Relaxed structures from a DFT study of these cases:
- the etch step (*Ge)2(*GeH)GeF + F2(g) → (*Ge)(*GeH)GeF2 + *GeF (F2 breaking the Ge-Ge back bond) on Ge(100)-(2×1), with one H on each dimer atom
- the etch step F2(g) → F (on a further Ge and a further Ge) + F (on the site's neighbour Ge), with the surface's Ge-Ge parted (the first reaction of F2 near the Ge-Ge back bond of (*Ge)2(*GeH)GeF) on Ge(100)-(2×1), with one H on each dimer atom

They can include metastable forms, forms that only their symmetry keeps from distorting, and reference structures, such as a clean host or a free molecule. Many lattices were held, and may come from another functional. Learned potentials proposed many of the starting structures, and made any amorphous part.

A slab (3 F, 56 Ge and 23 H atoms), relaxed in r2SCAN+rVV10 with the first 32 atoms held:
82
Lattice="11.3135 0 0 0 11.3135 0 0 0 25" pbc="T T F"
H 3.677 0.849 6.007
H 9.331 0.846 6
H 4.808 1.98 6.007
H 10.467 1.982 6
H 0.846 3.674 6
H 6.505 3.677 6.007
H 1.982 4.811 6
H 7.637 4.808 6.007
H 3.674 6.503 6
H 9.334 6.505 6.007
H 4.811 7.639 6
H 10.465 7.637 6.007
H 0.849 9.334 6.007
H 6.503 9.331 6
H 1.98 10.465 6.007
H 7.639 10.467 6
Ge 2.828 0 6.937
Ge 8.485 0 6.937
Ge 0 2.828 6.937
Ge 5.657 2.828 6.937
Ge 2.828 5.657 6.937
Ge 8.485 5.657 6.937
Ge 0 8.485 6.937
Ge 5.657 8.485 6.937
Ge 1.414 1.414 8.352
Ge 7.071 1.414 8.352
Ge 4.243 4.243 8.352
Ge 9.899 4.243 8.352
Ge 1.414 7.071 8.352
Ge 7.071 7.071 8.352
Ge 4.243 9.899 8.352
Ge 9.899 9.899 8.352
Ge 8.482 8.492 9.749
Ge 11.289 0.027 9.758
Ge 2.804 2.849 9.772
Ge 8.503 2.816 9.773
Ge 0.002 5.648 9.779
Ge 5.65 5.662 9.759
Ge 2.862 8.458 9.76
Ge 5.671 11.292 9.759
Ge 4.235 1.402 11.116
Ge 7.109 4.284 11.12
Ge 9.824 7.019 11.135
Ge 1.395 9.877 11.078
Ge 7.092 9.899 11.219
Ge 9.91 1.423 11.263
Ge 1.414 4.257 11.266
Ge 4.27 7.072 11.252
Ge 5.664 2.853 12.439
Ge 11.265 8.482 12.426
Ge 2.759 11.302 12.484
Ge 8.298 5.804 12.613
Ge 8.468 0.007 12.699
Ge 11.308 2.853 12.74
Ge 2.862 5.664 12.725
Ge 5.745 8.443 12.698
Ge 4.448 10.184 13.843
Ge 9.773 4.371 13.947
Ge 7.048 1.566 13.994
Ge 4.33 4.159 14.022
Ge 1.27 7.119 13.958
Ge 9.924 9.806 13.988
Ge 1.498 1.357 14.062
Ge 6.943 7.265 14.521
Ge 5.227 0.64 15.301
Ge 3.383 2.314 15.314
Ge 8.025 3.371 15.3
Ge 6.194 5.075 15.331
Ge 10.77 6.149 15.276
Ge 0.347 10.894 15.307
Ge 9.094 7.982 15.403
F 3.515 9.331 15.362
Ge 1.713 8.848 15.61
F 6.009 8.316 15.739
H 5.566 0.072 16.689
H 8.386 2.935 16.737
H 11.265 5.753 16.686
H 11.195 11.308 16.722
H 2.997 2.697 16.757
H 8.951 8.477 16.861
F 5.639 5.187 17.006
H 1.871 8.379 17.072

A slab (3 F, 56 Ge and 23 H atoms), relaxed in r2SCAN+rVV10 with the first 32 atoms held:
82
Lattice="11.3135 0 0 0 11.3135 0 0 0 25" pbc="T T F"
H 3.677 0.849 6.007
H 9.331 0.846 6
H 4.808 1.98 6.007
H 10.467 1.982 6
H 0.846 3.674 6
H 6.505 3.677 6.007
H 1.982 4.811 6
H 7.637 4.808 6.007
H 3.674 6.503 6
H 9.334 6.505 6.007
H 4.811 7.639 6
H 10.465 7.637 6.007
H 0.849 9.334 6.007
H 6.503 9.331 6
H 1.98 10.465 6.007
H 7.639 10.467 6
Ge 2.828 0 6.937
Ge 8.485 0 6.937
Ge 0 2.828 6.937
Ge 5.657 2.828 6.937
Ge 2.828 5.657 6.937
Ge 8.485 5.657 6.937
Ge 0 8.485 6.937
Ge 5.657 8.485 6.937
Ge 1.414 1.414 8.352
Ge 7.071 1.414 8.352
Ge 4.243 4.243 8.352
Ge 9.899 4.243 8.352
Ge 1.414 7.071 8.352
Ge 7.071 7.071 8.352
Ge 4.243 9.899 8.352
Ge 9.899 9.899 8.352
Ge 5.66 0.02 9.746
Ge 11.287 0.022 9.762
Ge 8.496 2.806 9.771
Ge 2.812 2.853 9.774
Ge 0.036 5.627 9.773
Ge 5.634 5.672 9.765
Ge 2.853 8.446 9.761
Ge 8.466 8.503 9.753
Ge 4.244 1.435 11.132
Ge 7.032 4.215 11.115
Ge 9.892 7.052 11.094
Ge 1.408 9.881 11.074
Ge 7.082 9.957 11.184
Ge 9.895 1.42 11.264
Ge 1.444 4.246 11.294
Ge 4.247 7.053 11.271
Ge 0.007 8.459 12.45
Ge 2.807 11.299 12.439
Ge 8.467 5.617 12.459
Ge 5.656 2.825 12.561
Ge 5.635 8.598 12.603
Ge 11.306 2.834 12.725
Ge 8.486 11.296 12.713
Ge 2.872 5.639 12.807
Ge 7.261 7.247 13.815
Ge 1.446 1.286 13.985
Ge 9.811 4.326 14.042
Ge 1.328 7.141 14.034
Ge 9.995 9.806 13.998
Ge 4.146 9.977 13.997
Ge 6.999 1.422 14.063
Ge 4.269 4.06 14.185
F 6.053 6.352 14.819
Ge 5.098 0.473 15.318
Ge 3.261 2.159 15.32
Ge 10.774 6.192 15.307
Ge 9.039 7.983 15.305
Ge 2.299 9.003 15.276
Ge 0.521 10.758 15.27
Ge 8.136 3.155 15.373
Ge 6.014 4.3 15.959
H 5.467 0.024 16.744
H 8.709 2.609 16.7
H 8.547 8.373 16.711
H 2.698 8.637 16.721
H 0.127 11.154 16.711
H 2.814 2.501 16.753
H 11.139 5.808 16.757
F 5.504 2.945 17.017
F 6.057 5.486 17.231
